Relaxed structures from a DFT study of interstitial O near the interface of SiO2 on the polar faces of Al0.25Ga0.75N

They can include metastable forms and reference structures, such as a clean host or a free molecule. Learned potentials proposed many of the starting structures, and made any amorphous part.

A periodic cell (Al20Ga59H6N75O74Si33, charge -2), relaxed in r2SCAN:
267
Lattice="11.4786 0 0 -0.4415 11.4701 0 0.8757 -0.6175 24.9292" pbc="T T T"
N 8.318 7.207 0.411
N 2.169 8.858 0.46
N 4.525 11.134 0.639
N 9.288 4.194 0.684
N 6.128 4.888 0.74
N 3.182 5.731 0.725
N 0.05 6.468 0.707
N 7.689 10.345 0.825
N 1.786 0.43 0.877
N 10.273 1.162 0.937
N 7.133 1.911 0.889
N 0.926 3.416 0.863
Ga 4.086 9.251 0.941
N 10.648 9.584 0.859
N 4.013 2.709 0.971
Ga 7.902 5.452 1.232
Ga 10.156 7.728 1.189
Ga 11.046 4.724 1.338
Ga 1.826 7.058 1.274
Ga 7.124 8.534 1.322
Al 0.958 10.082 1.317
Ga 6.7 0.091 1.385
Ga 3.641 0.859 1.354
Ga 8.912 2.423 1.407
Ga 2.679 4 1.443
Al 4.91 6.163 1.405
N 5.346 7.927 1.373
Al 9.379 10.878 1.435
Al 0.499 1.674 1.458
Ga 5.803 3.17 1.506
N 7.937 5.469 3.236
N 10.191 7.73 3.193
N 0.991 10.006 3.224
N 6.693 0.1 3.328
N 3.63 0.889 3.318
N 0.538 1.661 3.325
N 11.077 4.708 3.288
N 4.886 6.117 3.329
N 1.887 7.029 3.265
N 7.171 8.531 3.3
N 3.956 9.31 3.27
N 9.359 10.827 3.311
N 8.887 2.429 3.354
N 5.825 3.202 3.42
N 2.7 4.007 3.378
Al 5.317 8.008 3.473
Ga 10.682 9.514 3.846
Ga 1.861 0.343 3.882
Ga 10.238 1.145 3.918
Ga 4.031 2.678 3.95
Ga 0.936 3.451 3.943
Ga 9.296 4.238 3.911
Al 6.226 4.976 3.933
Al 3.17 5.753 3.929
Ga 0.084 6.506 3.856
Ga 8.436 7.239 3.897
Al 2.305 8.79 3.881
Ga 7.584 10.289 3.933
Ga 4.474 11.018 3.915
Ga 7.124 1.88 3.966
N 5.344 8.033 5.721
N 1.863 0.354 5.835
N 6.263 4.974 5.83
N 3.146 5.767 5.833
N 0.114 6.466 5.847
N 2.313 8.747 5.828
N 10.695 9.526 5.807
N 10.246 1.13 5.859
N 7.122 1.855 5.908
N 4.042 2.669 5.896
N 0.922 3.46 5.881
N 9.373 4.229 5.866
N 8.458 7.248 5.854
N 7.553 10.331 5.891
N 4.53 11.034 5.903
Ga 8.91 2.416 6.439
Al 11.112 4.715 6.437
Ga 4.949 6.29 6.446
Al 1.854 6.999 6.42
Ga 10.228 7.752 6.437
Ga 7.072 8.506 6.437
Al 4.088 9.249 6.387
Ga 0.983 10.036 6.437
Ga 9.355 10.796 6.428
Al 6.694 0.102 6.474
Ga 3.637 0.854 6.465
Ga 0.542 1.64 6.452
Ga 5.829 3.2 6.485
Ga 2.713 3.977 6.453
Ga 8.011 5.475 6.506
N 11.13 4.685 8.327
N 1.877 6.973 8.334
N 4.125 9.236 8.347
N 6.707 0.123 8.374
N 3.62 0.9 8.432
N 0.59 1.597 8.399
N 8.924 2.4 8.364
N 5.813 3.234 8.445
N 2.763 3.931 8.396
N 10.218 7.777 8.388
N 7.077 8.488 8.44
N 1.007 10.101 8.422
N 9.378 10.788 8.367
N 7.986 5.45 8.463
N 5.01 6.253 8.491
Ga 10.253 1.118 8.948
Al 4.069 2.688 8.937
Ga 0.065 6.482 8.922
Ga 2.34 8.771 8.902
Al 1.899 0.387 8.991
Ga 7.158 1.918 9.011
Ga 0.984 3.411 9.007
Ga 9.365 4.178 9.002
Ga 3.233 5.699 9.024
Ga 10.701 9.543 9.021
Ga 7.597 10.285 8.967
Ga 4.513 11.041 8.995
Al 6.273 4.96 9.113
Ga 8.453 7.251 9.074
Al 5.373 8.014 9.126
N 4.055 2.726 10.786
N 11.591 6.511 10.842
N 1.938 0.398 10.943
N 10.269 1.132 10.856
N 9.408 4.109 10.917
N 2.317 8.71 10.876
N 7.647 10.297 10.888
N 7.232 1.921 10.96
N 0.969 3.328 10.95
N 3.17 5.733 11.035
N 8.495 7.247 11.021
N 10.745 9.579 11.018
N 4.503 11.025 10.995
N 6.302 4.929 11.072
N 5.31 8.081 11.14
Al 1.835 6.964 11.19
Ga 3.753 0.979 11.425
Ga 1.073 10.064 11.397
Ga 6.757 0.123 11.505
Al 0.52 1.57 11.507
Al 8.991 2.377 11.539
Ga 11.175 4.688 11.479
Ga 9.38 10.848 11.496
Ga 5.801 3.09 11.578
Ga 2.716 3.896 11.657
Ga 8.141 5.415 11.65
Ga 10.279 7.746 11.714
Ga 7.185 8.548 11.659
Al 3.924 9.344 11.693
Ga 4.969 6.21 11.784
O 5.154 2.023 13.043
O 11.746 1.032 13.14
O 9.3 2.143 13.233
H 2.767 3.732 13.173
O 11.474 5.161 13.206
H 10.513 7.883 13.222
O 2.911 9.725 13.183
O 6.986 -0.084 13.268
O 8.783 5.312 13.343
O 7.588 8.915 13.419
O 5.13 5.908 13.593
O 9.157 11.049 13.639
Si 10.328 1.112 13.912
Si 7.588 10.415 13.991
Si 10.177 5.252 14.145
O 3.511 7.638 14.549
Si 5.332 2.28 14.646
Si 3.251 9.214 14.717
O 6.522 3.411 14.767
Si 4.304 6.281 14.931
O 4.636 9.962 15.014
O 10.258 3.986 15.142
O 3.873 2.715 15.199
O 3.107 5.209 15.199
O 10.233 6.54 15.155
O 5.746 1.008 15.538
O 10.676 1.455 15.453
O 7.147 10.541 15.544
O 1.26 3.196 15.571
Si 2.777 3.739 15.795
Si 11.177 2.946 15.938
O 7.9 5.576 15.885
O 2.154 9.368 15.895
Si 5.591 10.929 15.882
Si 7.271 4.058 16.059
O 5.203 6.504 16.3
Si 9.102 6.651 16.289
O 8.843 8.252 16.551
O 8.297 2.994 16.71
O 11.221 9.488 16.727
O 6.082 4.22 17.153
Si 1.274 9.254 17.273
O 2.941 3.835 17.371
Si 9.744 9.325 17.398
O 5.22 10.605 17.389
O 10.786 3.097 17.511
O 8.932 10.716 17.631
Si 5.729 5.719 17.661
O 9.626 6.128 17.725
Si 9.241 2.966 18.04
O 1.385 7.854 18.132
O 1.768 10.447 18.25
O 7.067 6.24 18.47
O 4.504 5.585 18.686
O 9.106 1.583 18.823
Si 3.255 4.548 18.766
Si 8.582 5.753 18.912
O 10.092 8.849 18.907
Si 8.806 0.015 18.969
O 8.729 4.138 19.047
Si 5.275 10.918 18.974
O 4.854 0.818 19.195
O 1.98 5.437 19.193
O 7.258 -0.186 19.258
Si 1.661 6.997 19.53
O 3.625 3.296 19.692
O 4.84 9.573 19.716
Si 1.719 10.845 19.846
O 2.407 0.981 19.999
Si 3.837 1.744 20.064
Si 10.287 9.779 20.239
O 9.083 6.471 20.251
O 2.948 7.594 20.28
O 11.678 10.553 20.316
O 9.135 10.9 20.267
O 11.771 6.861 20.45
O 2.733 10.058 20.766
Si 3.943 8.787 20.899
Si 10.31 7.088 21.123
O 5.428 7.812 21.311
O 10.156 8.674 21.384
O 4.487 1.921 21.521
O 5.768 -0.331 22.125
Si 5.243 1.093 22.643
O 10.008 6.456 22.61
O 3.667 8.794 22.581
Si 5.799 7.35 22.802
O 7.196 6.407 23.062
O 1.442 7.327 23.24
O 5.214 4.075 23.283
O 11.372 4.295 23.274
O 10.081 1.954 23.39
O 8.649 4.15 23.383
O 2.634 4.65 23.382
O 8.099 -0.551 23.54
O 1.461 0.942 23.535
O 6.42 1.865 23.455
O 4.558 6.528 23.467
O 8.612 8.397 23.463
Si 8.73 6.801 23.575
Si 2.526 8.436 23.626
Ga 5.925 10.354 23.629
O 10.242 10.399 23.616
O 4.039 0.607 23.702
Ga 1.099 5.583 23.683
O 1.751 9.892 23.702
Si 10.088 3.505 23.797
Ga 6.905 3.682 23.754
Ga 11.185 0.639 23.884
Si 4.1 5.042 23.855
O 5.953 8.564 23.879
Si 2.605 -0.048 24.038
Si 8.77 9.887 23.986
H 7.953 1.255 24.793
H 1.843 2.793 24.767
H 11.485 9.084 24.768
H 4.968 2.13 24.886

A periodic cell (Al20Ga59H6N75O74Si33, charge -2), relaxed in r2SCAN:
267
Lattice="11.4786 0 0 -0.4415 11.4701 0 0.8757 -0.6175 24.9292" pbc="T T T"
N 8.539 7.207 0.518
N 2.3 8.772 0.568
N 4.639 11.104 0.641
N 9.416 4.13 0.668
N 3.303 5.756 0.713
N 0.168 6.424 0.749
N 1.057 3.364 0.847
N 6.264 4.909 0.768
N 1.91 0.357 0.871
N 10.411 1.092 0.939
N 7.25 1.891 0.864
N 10.799 9.551 0.873
N 7.803 10.318 0.861
N 4.157 2.71 0.965
Ga 4.156 9.273 1.143
Ga 8.05 5.422 1.237
Ga 3.766 0.865 1.337
Ga 11.16 4.668 1.339
Ga 10.303 7.699 1.26
N 5.465 7.956 1.349
Al 1.093 10.023 1.348
Ga 6.815 0.078 1.378
Al 0.632 1.619 1.45
Ga 9.041 2.37 1.387
Ga 2.814 3.988 1.412
Al 5.049 6.187 1.387
Ga 1.927 7.007 1.353
Ga 7.254 8.504 1.351
Ga 5.948 3.188 1.467
Al 9.505 10.825 1.45
N 6.798 0.082 3.331
N 3.734 0.876 3.312
N 0.649 1.634 3.322
N 9 2.392 3.347
N 11.185 4.675 3.297
N 8.06 5.444 3.254
N 4.993 6.119 3.329
N 1.988 7 3.322
N 10.313 7.71 3.251
N 7.278 8.507 3.336
N 4.054 9.299 3.281
N 1.099 9.982 3.257
N 9.47 10.794 3.33
N 5.94 3.188 3.409
N 2.81 3.994 3.361
Al 5.433 7.991 3.514
Ga 1.97 0.325 3.891
Ga 10.348 1.117 3.926
Ga 4.146 2.668 3.933
Ga 1.048 3.424 3.941
Ga 9.403 4.201 3.918
Al 6.335 4.961 3.921
Al 3.282 5.73 3.941
Ga 0.182 6.466 3.894
Ga 8.547 7.212 3.92
Al 2.399 8.766 3.917
Ga 10.79 9.493 3.886
Ga 7.69 10.273 3.947
Ga 4.579 11.022 3.927
Ga 7.229 1.867 3.963
N 5.429 8.024 5.727
N 1.951 0.341 5.845
N 6.352 4.961 5.83
N 3.236 5.746 5.846
N 10.784 9.51 5.843
N 10.337 1.109 5.875
N 7.21 1.839 5.915
N 4.13 2.653 5.893
N 1.008 3.438 5.886
N 9.46 4.204 5.881
N 0.197 6.44 5.881
N 8.548 7.231 5.883
N 2.403 8.732 5.853
N 7.642 10.319 5.912
N 4.615 11.021 5.911
Ga 5.038 6.273 6.446
Al 1.937 6.976 6.435
Ga 7.161 8.493 6.447
Al 4.175 9.239 6.405
Al 6.779 0.09 6.487
Ga 3.718 0.843 6.475
Ga 0.63 1.622 6.474
Ga 8.996 2.394 6.453
Ga 5.914 3.188 6.483
Ga 2.795 3.954 6.458
Al 11.196 4.688 6.457
Ga 8.097 5.454 6.519
Ga 10.316 7.737 6.469
Ga 1.069 10.03 6.46
Ga 9.444 10.779 6.459
N 1.938 6.956 8.35
N 6.773 0.11 8.393
N 3.68 0.886 8.446
N 0.66 1.579 8.429
N 8.99 2.384 8.384
N 2.817 3.913 8.402
N 11.194 4.661 8.351
N 10.292 7.77 8.425
N 4.196 9.23 8.355
N 1.078 10.097 8.436
N 9.455 10.769 8.405
N 5.876 3.226 8.452
N 8.05 5.437 8.485
N 5.077 6.245 8.491
N 7.145 8.478 8.456
Al 4.128 2.675 8.936
Ga 0.124 6.457 8.943
Ga 2.402 8.765 8.896
Al 1.965 0.369 9.046
Ga 10.321 1.105 8.974
Ga 7.218 1.91 9.018
Ga 1.043 3.39 9.043
Ga 9.427 4.163 9.024
Ga 3.3 5.681 9.014
Ga 7.666 10.273 8.985
Ga 4.57 11.036 9.007
Al 6.328 4.954 9.123
Ga 8.521 7.243 9.092
Al 5.436 8.004 9.126
Ga 10.794 9.533 9.074
N 4.091 2.729 10.777
N 2.373 8.691 10.841
N 10.308 1.122 10.886
N 9.442 4.102 10.944
N 0.161 6.487 10.875
N 7.7 10.289 10.915
N 1.99 0.389 11.005
N 7.262 1.917 10.976
N 0.999 3.309 10.999
N 3.216 5.72 11.014
N 8.544 7.245 11.043
N 4.537 11.021 11.016
N 6.32 4.936 11.1
Al 1.89 6.955 11.139
N 5.351 8.079 11.143
N 10.838 9.574 11.084
Ga 6.799 0.112 11.508
Ga 3.803 0.998 11.478
Ga 11.207 4.676 11.532
Ga 9.441 10.828 11.505
Al 0.555 1.539 11.571
Al 9.024 2.368 11.56
Ga 5.827 3.086 11.568
Al 3.951 9.331 11.639
Ga 1.188 10.044 11.575
Ga 2.759 3.897 11.652
Ga 8.166 5.412 11.653
Ga 10.337 7.737 11.742
Ga 7.225 8.538 11.675
Ga 4.977 6.219 11.798
O 5.082 2.001 13.027
O 2.633 9.74 13.1
O 11.709 0.959 13.194
H 2.811 3.802 13.173
O 6.945 -0.066 13.282
O 9.297 2.123 13.256
O 11.382 5.151 13.274
H 10.529 7.852 13.259
O 8.686 5.288 13.377
O 7.525 8.911 13.45
O 4.962 6.065 13.635
O 9.082 11.033 13.774
Si 10.287 1.076 13.968
Si 7.499 10.405 14.034
Si 10.071 5.256 14.193
Si 5.203 2.308 14.628
O 3.256 7.72 14.656
Si 2.966 9.299 14.676
O 6.37 3.455 14.761
O 4.345 10.097 14.875
Si 4.126 6.377 14.978
O 3.723 2.729 15.137
O 10.128 4.003 15.208
O 10.088 6.554 15.2
O 2.986 5.244 15.264
O 5.633 1.054 15.537
O 10.615 1.466 15.504
O 6.887 10.462 15.546
O 1.134 3.251 15.656
Si 2.672 3.753 15.818
O 1.841 9.572 15.809
Si 5.352 10.948 15.813
O 7.738 5.601 15.883
Si 11.049 2.968 16.003
Si 7.1 4.097 16.071
O 5.028 6.604 16.344
Si 8.925 6.675 16.304
O 8.601 8.275 16.506
O 10.86 9.698 16.614
O 8.114 3.025 16.737
O 5.89 4.283 17.137
Si 0.898 9.397 17.14
Si 9.42 9.415 17.334
O 4.837 10.628 17.299
O 2.933 3.746 17.391
O 10.609 3.097 17.568
O 8.553 10.764 17.602
Si 5.549 5.774 17.685
O 9.431 6.197 17.763
O 0.954 7.912 17.836
Si 9.052 2.995 18.074
O 1.374 10.504 18.246
O 6.895 6.284 18.464
Si 3.056 4.604 18.738
O 4.314 5.621 18.7
Si 5.321 -0.354 18.838
O 9.832 8.937 18.827
Si 8.429 0.071 18.935
O 8.894 1.604 18.857
O 1.734 5.532 18.908
O 4.434 0.989 19.041
Si 8.389 5.8 18.957
O 6.847 0.03 19.108
O 8.545 4.179 19.062
Si 1.293 7.061 19.208
O 4.379 9.833 19.701
Si 1.62 -0.403 19.778
O 3.267 3.445 19.831
O 2.583 7.818 19.823
O 2.067 1.133 19.976
Si 3.524 1.869 20.084
Si 9.88 9.848 20.18
O 8.578 10.787 20.239
O 11.116 10.884 20.177
O 8.916 6.483 20.305
O 11.552 6.945 20.279
Si 3.228 9.094 20.552
O 2.061 10.177 20.803
O 5.866 7.122 21.116
Si 10.159 7.139 21.109
O 9.974 8.739 21.318
O 4.289 1.869 21.488
O 3.732 8.545 22.023
O 5.835 -0.178 22.126
Si 5.223 7.658 22.381
Si 5.251 1.241 22.623
O 10.111 6.54 22.625
O 5.318 4.5 23.155
O 8.783 3.757 23.272
O 11.437 4.292 23.254
O 1.531 7.311 23.269
O 1.605 0.604 23.416
O 10.416 1.827 23.36
O 6.312 2.165 23.381
O 2.664 4.595 23.444
O 4.12 6.796 23.438
O 7.508 5.974 23.508
O 8.509 8.304 23.557
O 5.745 8.633 23.552
O 2.405 9.73 23.639
O 10.321 10.225 23.634
Ga 5.988 10.422 23.598
O 7.751 10.871 23.561
Ga 7.039 4.116 23.665
Ga 1.131 5.566 23.713
Si 8.867 6.737 23.704
Si 2.857 8.136 23.653
O 4.158 0.685 23.768
Si 10.232 3.365 23.759
Ga 11.357 0.443 23.897
Si 4.092 5.153 23.856
Si 2.833 -0.182 24.035
Si 8.824 9.795 24.017
H 8.078 1.279 24.767
H 1.971 2.776 24.751
H 11.621 8.996 24.779
H 5.178 2.146 24.878

A periodic cell (Al20Ga59H6N75O74Si33, charge +1, net moment 1 μB), relaxed in r2SCAN:
267
Lattice="11.4786 0 0 -0.4415 11.4701 0 0.8757 -0.6175 24.9292" pbc="T T T"
N 2.294 8.836 0.427
N 8.496 7.171 0.486
N 5.429 7.947 0.641
N 4.636 11.049 0.58
N 9.402 4.144 0.677
N 6.241 4.884 0.732
N 3.296 5.718 0.699
N 0.157 6.434 0.69
N 1.035 3.386 0.841
N 10.753 9.555 0.844
N 7.79 10.322 0.834
N 1.878 0.406 0.856
N 10.374 1.119 0.921
N 7.227 1.89 0.864
N 4.135 2.688 0.941
Ga 10.303 7.703 1.244
Ga 4.068 9.289 1.228
Ga 3.727 0.851 1.323
Ga 11.153 4.689 1.34
Ga 8.035 5.39 1.259
Ga 1.91 7.021 1.265
Ga 7.245 8.512 1.319
Al 1.046 10.06 1.291
Ga 6.812 0.079 1.388
Ga 9.02 2.384 1.414
Ga 2.784 3.967 1.425
Al 5.016 6.15 1.382
Al 9.493 10.849 1.45
Al 0.591 1.65 1.46
Ga 5.91 3.161 1.505
N 8.037 5.445 3.238
N 1.975 7.01 3.244
N 10.277 7.717 3.212
N 4.11 9.221 3.204
N 1.105 9.98 3.198
N 6.778 0.083 3.311
N 3.73 0.848 3.279
N 0.629 1.64 3.318
N 8.978 2.4 3.35
N 11.172 4.686 3.28
N 5.01 6.22 3.266
N 7.161 8.481 3.251
N 9.446 10.79 3.313
N 5.913 3.203 3.408
N 2.812 3.996 3.352
Ga 1.949 0.325 3.889
Ga 10.329 1.12 3.944
Ga 9.397 4.206 3.934
Al 6.324 4.973 3.928
Al 3.262 5.746 3.912
Ga 0.165 6.476 3.884
Ga 8.52 7.215 3.903
Al 5.428 7.985 3.875
Al 2.381 8.756 3.887
Ga 10.785 9.497 3.876
Ga 7.669 10.269 3.937
Ga 4.574 11.019 3.932
Ga 7.216 1.875 3.982
Ga 4.124 2.652 3.954
Ga 1.033 3.432 3.953
N 1.942 0.339 5.826
N 6.328 4.974 5.817
N 3.237 5.756 5.808
N 0.19 6.45 5.849
N 8.527 7.246 5.848
N 5.418 8.027 5.777
N 2.41 8.738 5.806
N 10.78 9.511 5.816
N 10.323 1.111 5.871
N 7.194 1.837 5.908
N 4.117 2.648 5.885
N 0.998 3.444 5.878
N 9.446 4.214 5.874
N 7.627 10.307 5.881
N 4.602 11.006 5.886
Al 1.931 6.983 6.43
Al 6.769 0.086 6.497
Ga 3.702 0.841 6.492
Ga 0.621 1.622 6.486
Ga 8.986 2.397 6.471
Ga 5.901 3.187 6.501
Ga 2.784 3.959 6.466
Al 11.187 4.696 6.464
Ga 8.083 5.462 6.528
Ga 5.013 6.246 6.514
Ga 10.309 7.742 6.472
Ga 7.179 8.504 6.511
Al 4.144 9.253 6.464
Ga 1.062 10.03 6.469
Ga 9.438 10.779 6.465
N 11.188 4.669 8.344
N 1.934 6.962 8.325
N 6.765 0.107 8.388
N 3.677 0.886 8.44
N 0.656 1.577 8.424
N 8.982 2.384 8.385
N 5.87 3.228 8.449
N 2.815 3.92 8.396
N 10.284 7.771 8.414
N 4.182 9.232 8.372
N 1.074 10.094 8.428
N 9.446 10.767 8.395
N 8.04 5.444 8.475
N 5.064 6.247 8.503
N 7.139 8.481 8.469
Ga 2.385 8.758 8.934
Ga 10.315 1.102 8.99
Ga 7.213 1.909 9.038
Al 4.121 2.677 8.954
Ga 9.423 4.166 9.033
Ga 3.276 5.686 9.045
Ga 0.125 6.464 8.957
Ga 7.665 10.282 9.017
Ga 4.565 11.043 9.043
Al 1.963 0.369 9.065
Ga 1.036 3.392 9.05
Al 6.325 4.951 9.146
Ga 8.522 7.24 9.117
Ga 10.786 9.537 9.093
Al 5.427 8.009 9.163
N 4.09 2.728 10.788
N 10.306 1.119 10.891
N 9.437 4.104 10.942
N 0.159 6.489 10.878
N 2.366 8.686 10.867
N 7.7 10.291 10.931
N 1.998 0.391 11.011
N 7.259 1.916 10.986
N 0.997 3.31 10.993
N 3.207 5.722 11.027
N 4.537 11.024 11.028
N 6.32 4.933 11.105
N 8.542 7.244 11.055
N 10.835 9.579 11.089
Al 1.879 6.953 11.211
N 5.348 8.08 11.151
Ga 6.799 0.113 11.534
Ga 3.81 1.005 11.529
Ga 11.203 4.672 11.536
Al 0.556 1.54 11.577
Al 9.025 2.369 11.571
Ga 5.823 3.083 11.591
Ga 1.186 10.053 11.599
Ga 9.44 10.832 11.557
Ga 2.753 3.892 11.666
Ga 8.165 5.408 11.675
Ga 7.224 8.539 11.698
Al 3.948 9.337 11.668
Ga 4.979 6.216 11.81
Ga 10.336 7.741 11.757
O 5.067 1.969 13.04
O 2.663 9.759 13.115
O 11.718 0.951 13.193
H 2.804 3.784 13.184
O 6.947 -0.068 13.304
O 9.312 2.129 13.263
O 11.392 5.139 13.274
H 10.543 7.855 13.271
O 8.695 5.258 13.39
O 7.532 8.909 13.466
O 4.984 6.044 13.636
O 9.093 11.032 13.746
Si 10.3 1.079 13.973
Si 7.507 10.404 14.05
Si 10.085 5.235 14.201
O 3.257 7.701 14.62
Si 5.201 2.27 14.652
Si 2.997 9.285 14.686
O 6.375 3.415 14.772
O 4.394 10.043 14.905
Si 4.13 6.365 14.965
O 3.727 2.714 15.153
O 10.148 3.997 15.233
O 2.991 5.232 15.246
O 10.099 6.549 15.189
O 10.624 1.452 15.51
O 5.612 1.016 15.573
O 6.924 10.47 15.571
O 1.148 3.235 15.688
Si 2.682 3.749 15.821
O 1.886 9.562 15.832
O 7.749 5.59 15.903
Si 5.376 10.913 15.851
Si 11.062 2.95 16.021
Si 7.114 4.076 16.069
O 5.032 6.598 16.335
Si 8.945 6.668 16.296
O 8.63 8.266 16.526
O 8.122 3.007 16.746
O 10.911 9.665 16.659
O 5.912 4.279 17.146
Si 0.96 9.402 17.168
O 4.883 10.554 17.343
O 2.966 3.788 17.393
Si 9.46 9.394 17.357
O 10.615 3.061 17.588
O 8.595 10.743 17.642
Si 5.576 5.777 17.662
O 9.458 6.188 17.76
O 1.073 7.942 17.913
Si 9.057 2.968 18.081
O 1.423 10.535 18.258
O 6.904 6.289 18.5
Si 3.117 4.623 18.742
O 4.372 5.652 18.727
Si 5.353 -0.449 18.886
O 8.867 1.592 18.888
Si 8.412 5.78 18.929
O 9.864 8.912 18.86
Si 8.451 0.045 18.964
O 1.812 5.55 18.979
O 4.456 0.896 19.081
O 8.562 4.168 19.072
O 6.874 -0.053 19.179
Si 1.372 7.075 19.273
Si 1.663 -0.367 19.774
O 3.377 3.446 19.812
O 4.427 9.747 19.793
O 2.074 1.186 19.965
Si 3.557 1.863 20.041
O 2.587 7.821 20.04
Si 9.929 9.846 20.192
O 11.171 10.87 20.208
O 8.887 6.487 20.306
O 11.564 6.909 20.27
O 8.63 10.785 20.279
Si 3.249 9.125 20.719
O 2.13 10.284 20.838
Si 10.174 7.135 21.045
O 10.002 8.721 21.337
O 4.329 1.882 21.466
O 6.35 8.413 21.746
O 5.761 -0.294 22.092
O 3.651 8.678 22.257
Si 5.213 1.148 22.556
O 10.129 6.479 22.573
O 6.161 8.615 23.063
O 5.358 4.152 23.242
O 1.546 7.307 23.227
O 6.437 1.879 23.349
O 11.476 4.258 23.272
O 2.752 4.708 23.316
O 10.185 1.887 23.384
O 8.777 4.07 23.369
O 7.436 6.216 23.355
O 1.542 0.888 23.49
O 4.717 6.583 23.482
Si 2.664 8.394 23.541
O 7.771 10.862 23.515
O 8.646 8.313 23.573
O 10.347 10.32 23.606
Ga 6.007 10.548 23.611
O 4.118 0.646 23.718
Ga 7.028 3.656 23.721
Ga 1.178 5.563 23.663
Si 8.989 6.736 23.682
O 1.966 9.868 23.659
Si 10.209 3.436 23.789
Si 4.201 5.046 23.832
Ga 11.282 0.574 23.873
Si 6.184 7.095 23.858
Si 2.701 -0.056 24.027
Si 8.881 9.839 23.999
H 1.933 2.753 24.745
H 8.087 1.251 24.769
H 11.577 9.032 24.753
H 5.094 2.108 24.856
